compound; symmetry; system; theory; remark; result
carbon; P6₃/mmc; graphite-type, shear plane (0001), shear direction [11̄00], all other σij = 0; optB88-vdW; so low a stress is rough, and there may be a later peak; "true shear stress (at 1.4% shear strain) 0.05 GPa; true shear stress (at 3.5% shear strain) 0.12 GPa; true shear stress (at 5.2% shear strain) 0.17 GPa; true shear stress (at 6.1% shear strain) 0.18 GPa; true shear stress (at 6.6% shear strain) 0.18 GPa; true shear stress (at 7% shear strain) 0.18 GPa"
Cu; Fm-3m; in shear on (111) along [-1-12], other stresses relaxed; RPBE; past the first instability in r2SCAN; "true shear stress (at 14% shear strain) 5.71 GPa; true shear stress (at 17.5% shear strain) 6.86 GPa; true shear stress (at 21% shear strain) 7.68 GPa; true shear stress (at 24.5% shear strain) 8.09 GPa; true shear stress (at 28% shear strain) 8.16 GPa; true shear stress (at 31.5% shear strain) 7.93 GPa"
aluminum nitride; P6₃mc; ordered alloy with Sc substituting for 1 of 8 Al atoms, WZ structure, P3m1 Al₇ScN₈ cell, charge state q = 0, (101̄0)[1̄21̄0] shear loading, other σij = 0; RPBE; -; "true shear stress (at 21% shear strain) 13.0 GPa; true shear stress (at 24.5% shear strain) 12.7 GPa"
Al; Fm-3m; in shear on (001) along [110], other stresses relaxed; PBEsol; -; "true shear stress (at 1.4% shear strain) 0.52 GPa; true shear stress (at 3.5% shear strain) 1.27 GPa; true shear stress (at 7% shear strain) 2.50 GPa; true shear stress (at 10.5% shear strain) 3.61 GPa; true shear stress (at 14% shear strain) 4.48 GPa; true shear stress (at 17.5% shear strain) 5.11 GPa"
Ru; P63/mmc; under a constant hydrostatic pressure of 4 GPa, in shear on (0001) along [1-100], other stresses relaxed, stress and strain counted from the hydrostatic state; RPBE; -; "true shear stress (at 1.4% shear strain) 2.60 GPa; true shear stress (at 3.5% shear strain) 6.41 GPa; true shear stress (at 7% shear strain) 12.1 GPa; true shear stress (at 10.5% shear strain) 15.7 GPa; true shear stress (at 12.2% shear strain) 16.6 GPa; true shear stress (at 14% shear strain) 16.2 GPa"
lithium tantalate; R3c; structure type LiNbO₃, shear plane (011̄2), shear direction [011̄1̄], other σij = 0; RPBE; -; "true shear stress (at 1.4% shear strain) 1.05 GPa; true shear stress (at 3.5% shear strain) 2.58 GPa; true shear stress (at 5.2% shear strain) 3.81 GPa; true shear stress (at 6.1% shear strain) 4.41 GPa; true shear stress (at 7% shear strain) 5.00 GPa; true shear stress (at 8.8% shear strain) 6.08 GPa"
lithium niobate; R3c; structure type LiNbO₃, shear plane (0001), shear direction [11̄00], other σij = 0; RPBE; -; "true shear stress (at 12.2% shear strain) 2.20 GPa; true shear stress (at 14% shear strain) 2.03 GPa"
WSi2; I4/mmm; C11b structure, in shear on (010) along [100], other stresses relaxed; RPBE; past the first instability in r2SCAN; "true shear stress (at 17.5% shear strain) 28.3 GPa; true shear stress (at 21% shear strain) 31.2 GPa; true shear stress (at 24.5% shear strain) 33.1 GPa; true shear stress (at 28% shear strain) 33.7 GPa; true shear stress (at 29.8% shear strain) 33.3 GPa; true shear stress (at 31.5% shear strain) 8.94 GPa"
GaN; P63mc; wurtzite structure, in shear on (10-10) along [0001], other stresses relaxed; RPBE; -; "true shear stress (at 1.4% shear strain) 1.22 GPa; true shear stress (at 3.5% shear strain) 3.04 GPa; true shear stress (at 7% shear strain) 6.05 GPa; true shear stress (at 10.5% shear strain) 9.02 GPa; true shear stress (at 14% shear strain) 11.9 GPa; true shear stress (at 17.5% shear strain) 14.7 GPa"
gallium arsenide; F4̄3m; ordered alloy with Al substituting for 1 of 4 Ga atoms, Ga₃AlAs₄ (P4̄3m), uncharged cell, pure shear stress on (111) along [112̄], other stresses zero; PBEsol; -; "true shear stress (at 1.4% shear strain) 0.48 GPa; true shear stress (at 3.5% shear strain) 1.15 GPa; true shear stress (at 7% shear strain) 2.14 GPa; true shear stress (at 10.5% shear strain) 2.98 GPa; true shear stress (at 14% shear strain) 3.67 GPa; true shear stress (at 17.5% shear strain) 4.23 GPa"
InP; F-43m; in shear on (111) along [11-2], other stresses relaxed; PBEsol; -; "true shear stress (at 21% shear strain) 3.47 GPa; true shear stress (at 24.5% shear strain) 3.73 GPa; true shear stress (at 28% shear strain) 3.92 GPa; true shear stress (at 31.5% shear strain) 3.98 GPa; true shear stress (at 35% shear strain) 3.93 GPa; true shear stress (at 38.5% shear strain) 3.81 GPa"
rhodium; Fm3̄m; fully relaxed (110)[001] shear deformation; r²SCAN; "run without spin, though a magnetic state lies lower at the highest stress; past the first instability in r2SCAN"; "true shear stress (at 14% shear strain) 24.1 GPa; true shear stress (at 17.5% shear strain) 27.8 GPa; true shear stress (at 21% shear strain) 30.5 GPa; true shear stress (at 24.5% shear strain) 32.3 GPa; true shear stress (at 28% shear strain) 32.9 GPa; true shear stress (at 29.8% shear strain) 32.8 GPa"
Si3N4; P63/m; β-Si3N4-type structure, in shear on (11-20) along [0001], other stresses relaxed; RPBE; -; "true shear stress (at 21% shear strain) 18.3 GPa; true shear stress (at 24.5% shear strain) 20.3 GPa; true shear stress (at 26.2% shear strain) 20.9 GPa; true shear stress (at 27.1% shear strain) 21.1 GPa; true shear stress (at 27.6% shear strain) 21.0 GPa"
gallium oxide; C2/m; β-Ga2O3 structure, b < c < a, β = 104°, (100)[010] shear, other stress components relaxed; PBEsol; -; "true shear stress (at 1.4% shear strain) 1.34 GPa; true shear stress (at 3.5% shear strain) 3.36 GPa; true shear stress (at 7% shear strain) 6.64 GPa; true shear stress (at 10.5% shear strain) 9.77 GPa; true shear stress (at 12.2% shear strain) 11.2 GPa; true shear stress (at 14% shear strain) 12.6 GPa"
silicon; Fd3̄m; ordered alloy with Ge substituting for 1 of 2 Si atoms, SiGe (F4̄3m), uncharged cell, pure shear stress on (111) along [112̄], other stresses zero; PBEsol; -; "true shear stress (at 21% shear strain) 5.73 GPa; true shear stress (at 24.5% shear strain) 5.81 GPa; true shear stress (at 28% shear strain) 5.90 GPa; true shear stress (at 29.8% shear strain) 5.96 GPa; true shear stress (at 31.5% shear strain) 5.91 GPa; true shear stress (at 33.2% shear strain) 5.68 GPa"
tantalum nitride; P6̄m2; structure type WC, shear plane (0001), shear direction [11̄00], other σij = 0; r²SCAN; -; "true shear stress (at 17.5% shear strain) 28.5 GPa; true shear stress (at 19.2% shear strain) 27.5 GPa; true shear stress (at 21% shear strain) 25.9 GPa"
molybdenum; Im3̄m; fully relaxed (123)[1̄1̄1] shear deformation; r²SCAN; -; "true shear stress (at 1.4% shear strain) 1.89 GPa; true shear stress (at 3.5% shear strain) 4.80 GPa; true shear stress (at 7% shear strain) 9.28 GPa; true shear stress (at 10.5% shear strain) 13.0 GPa; true shear stress (at 14% shear strain) 15.5 GPa; true shear stress (at 17.5% shear strain) 16.4 GPa"
ZrN; Fm-3m; in shear on (001) along [110], other stresses relaxed; PBEsol; -; "true shear stress (at 21% shear strain) 25.7 GPa; true shear stress (at 24.5% shear strain) 28.4 GPa; true shear stress (at 28% shear strain) 29.9 GPa; true shear stress (at 31.5% shear strain) 30.1 GPa; true shear stress (at 35% shear strain) 29.2 GPa"
tantalum; Im3̄m; fully relaxed (123)[111̄] shear deformation; PBEsol; -; "true shear stress (at 1.4% shear strain) 0.88 GPa; true shear stress (at 3.5% shear strain) 2.18 GPa; true shear stress (at 7% shear strain) 4.20 GPa; true shear stress (at 10.5% shear strain) 5.04 GPa; true shear stress (at 14% shear strain) 6.21 GPa; true shear stress (at 17.5% shear strain) 8.12 GPa"
ceria; Fm3̄m; CaF2-type, under pure shear stress on (001) along [110]; r²SCAN; -; true shear stress (at 21% shear strain) 9.50 GPa
TiN; Fm-3m; in shear on (111) along [-1-12], other stresses relaxed; PBEsol; -; "true shear stress (at 1.4% shear strain) 3.17 GPa; true shear stress (at 3.5% shear strain) 7.71 GPa; true shear stress (at 7% shear strain) 14.5 GPa; true shear stress (at 10.5% shear strain) 20.5 GPa; true shear stress (at 14% shear strain) 25.6 GPa"
niobium nitride; Fm3̄m; fully relaxed (111)[112̄] shear deformation; PBEsol; in r2SCAN the structure is unstable, or nearly so, even before it's strained; "true shear stress (at 11.4% shear strain) 12.6 GPa; true shear stress (at 12.2% shear strain) 11.9 GPa; true shear stress (at 14% shear strain) 12.2 GPa"
NiSi; Pnma; MnP-type structure, axes b < a < c, in shear on (100) along [010], other stresses relaxed; RPBE; "the structure may change to another form before the highest stress; not well converged with the k-mesh, so an early peak may not be real"; "true shear stress (at 10.1% shear strain) 10.2 GPa; true shear stress (at 10.5% shear strain) 10.5 GPa; true shear stress (at 12.2% shear strain) 11.3 GPa; true shear stress (at 14% shear strain) 11.6 GPa; true shear stress (at 15.8% shear strain) 11.9 GPa; true shear stress (at 17.5% shear strain) 11.9 GPa"
tungsten carbide; P6̄m2; structure type WC, shear plane (0001), shear direction [11̄00], other σij = 0; r²SCAN; -; "true shear stress (at 1.4% shear strain) 4.44 GPa; true shear stress (at 3.5% shear strain) 11.0 GPa; true shear stress (at 7% shear strain) 21.4 GPa; true shear stress (at 10.5% shear strain) 30.3 GPa; true shear stress (at 12.2% shear strain) 33.6 GPa; true shear stress (at 14% shear strain) 35.9 GPa"
ruthenium aluminide; Pm3̄m; fully relaxed (110)[11̄0] shear deformation; PBEsol; -; "true shear stress (at 1.4% shear strain) 1.21 GPa; true shear stress (at 3.5% shear strain) 3.05 GPa; true shear stress (at 7% shear strain) 6.14 GPa; true shear stress (at 10.5% shear strain) 9.27 GPa; true shear stress (at 14% shear strain) 12.3 GPa; true shear stress (at 17.5% shear strain) 15.0 GPa"
iridium; Fm3̄m; fully relaxed (110)[001] shear deformation; PBEsol; past the first instability in r2SCAN; "true shear stress (at 14% shear strain) 34.8 GPa; true shear stress (at 17.5% shear strain) 39.2 GPa; true shear stress (at 21% shear strain) 41.5 GPa; true shear stress (at 24.5% shear strain) 42.2 GPa; true shear stress (at 26.2% shear strain) 41.8 GPa; true shear stress (at 28% shear strain) 39.6 GPa"
silicon carbide; P6₃mc; 4H structure, (101̄0)[0001] shear strain applied, other strain components free to relax; PBEsol; -; "true shear stress (at 1.4% shear strain) 2.20 GPa; true shear stress (at 3.5% shear strain) 5.48 GPa; true shear stress (at 7% shear strain) 10.9 GPa; true shear stress (at 10.5% shear strain) 16.1 GPa; true shear stress (at 14% shear strain) 20.9 GPa; true shear stress (at 17.5% shear strain) 25.3 GPa"
magnesium oxide; Fm3̄m; fully relaxed (001)[100] shear deformation; r²SCAN; -; "true shear stress (at 21% shear strain) 28.9 GPa; true shear stress (at 24.5% shear strain) 29.7 GPa; true shear stress (at 26.2% shear strain) 29.0 GPa; true shear stress (at 28% shear strain) 27.8 GPa"
silver; Fm3̄m; fully relaxed (110)[11̄0] shear deformation; PBEsol; -; "true shear stress (at 1.4% shear strain) 0.25 GPa; true shear stress (at 3.5% shear strain) 0.61 GPa; true shear stress (at 7% shear strain) 1.13 GPa; true shear stress (at 10.5% shear strain) 1.50 GPa; true shear stress (at 12.2% shear strain) 1.61 GPa; true shear stress (at 14% shear strain) 1.66 GPa"
platinum; Fm3̄m; fully relaxed (001)[100] shear deformation; PBEsol; sensitive to the electronic smearing; "true shear stress (at 6.6% shear strain) 2.47 GPa; true shear stress (at 7% shear strain) 2.39 GPa; true shear stress (at 10.5% shear strain) 0.68 GPa"
germanium; Fd3̄m; ordered alloy with Si substituting for 1 of 2 Ge atoms, GeSi (F4̄3m), uncharged cell, pure shear stress on (111) along [112̄], other stresses zero; r²SCAN; -; "true shear stress (at 1.4% shear strain) 0.76 GPa; true shear stress (at 3.5% shear strain) 1.84 GPa; true shear stress (at 7% shear strain) 3.49 GPa; true shear stress (at 10.5% shear strain) 4.88 GPa; true shear stress (at 14% shear strain) 5.95 GPa; true shear stress (at 17.5% shear strain) 6.75 GPa"
zinc oxide; P6₃mc; wurtzite, (101̄1)[1̄21̄0] shear, all other stress components relaxed; PBEsol; -; true shear stress (at 31.5% shear strain) 6.34 GPa